Relaxed structures from a DFT study of the aqueous oxidation of the Si-H bond of SiH(SiH3)F-H (a cluster model of silicon) by peracetic acid; 3 further explicit waters, multistep oxidation

They can include metastable forms and fragments. Learned potentials proposed many of the starting structures.

The reactants' complex (2 C, 1 F, 15 H, 6 O and 2 Si atoms, singlet), relaxed in B3LYP-D4 in a continuum of water:
26
pbc="F F F"
F -1.887 -3.715 1.888
Si -1.118 -2.341 1.366
Si -2.616 -1.292 -0.107
H 0.113 -2.865 0.735
O 0.167 -0.267 0.507
O -0.056 0.895 1.303
C -0.315 1.997 0.561
C -0.652 3.155 1.448
O -0.291 2.01 -0.652
O 0.368 0.201 -2.695
O 2.947 -0.591 -2.231
O 2.715 -0.465 0.448
H -0.845 -1.612 2.624
H -2.088 -1.346 -1.495
H -2.822 0.128 0.274
H -3.936 -1.98 -0.083
H 3.532 0.072 -2.628
H -0.352 2.977 2.488
H -1.743 3.301 1.406
H -0.167 4.058 1.052
H -0.226 -0.565 -2.671
H 0.119 0.733 -1.908
H 2.027 -0.297 -2.457
H 3.031 -1.295 0.837
H 1.192 -0.362 0.52
H 2.903 -0.535 -0.529

The products' complex (2 C, 1 F, 15 H, 6 O and 2 Si atoms, singlet), relaxed in B3LYP-D4 in a continuum of water:
26
pbc="F F F"
F 2.061 -1.562 -2.762
Si 1.553 -1.174 -1.246
Si 0.138 -2.921 -0.575
H 1.206 1.111 -1.177
O 0.732 0.244 -1.396
O -1.852 0.607 -1.12
C -2.346 0.635 0.104
C -3.829 0.857 0.149
O -1.652 0.488 1.109
O 2.557 1.477 1.76
O 0.825 -0.614 1.478
O 1.919 2.454 -0.681
H 2.817 -0.987 -0.506
H -1.179 -2.396 -0.142
H 0.766 -3.668 0.545
H -0.079 -3.869 -1.702
H -0.066 -0.215 1.335
H -4.084 1.772 -0.405
H -4.331 0.016 -0.355
H -4.177 0.93 1.186
H 2.271 2.021 2.509
H 1.933 0.707 1.743
H 0.723 -1.211 2.234
H -0.855 0.459 -1.142
H 2.731 2.646 -1.174
H 2.217 2.192 0.231

An intermediate (2 C, 1 F, 15 H, 6 O and 2 Si atoms, singlet), relaxed in B3LYP-D4 in a continuum of water:
26
pbc="F F F"
F -2.876 -3.375 0.682
Si -1.906 -2.022 0.187
Si -0.633 -2.101 2.168
H -3.063 -1.094 0.122
O -0.822 -0.587 -0.59
O -0.88 0.585 0.24
C -0.911 1.736 -0.451
C -1.01 2.911 0.475
O -0.861 1.798 -1.667
O 2.997 -0.078 0.91
O 1.625 -0.807 -1.164
O 1.596 1.097 -2.896
H -1.415 -2.702 -1.042
H -1.483 -1.793 3.354
H 0.531 -1.176 2.211
H -0.104 -3.48 2.377
H 0.62 -0.775 -0.889
H -1.938 3.455 0.24
H -0.162 3.583 0.274
H -1.011 2.609 1.529
H 2.478 -0.294 1.702
H 3.116 0.885 0.946
H 1.714 -0.09 -1.888
H 2.172 -0.508 -0.358
H 0.703 1.42 -2.654
H 1.524 0.803 -3.818
